- CdBr2, Zn substituting for Cd in a sheet, 1 in 12: r2SCAN+rVV10 electron affinity χ 3.6 eV
- ScNbSi(100) surface (space group #129), d_slab = 7.7 Å: r2SCAN+rVV10 work function Φ 3.8 eV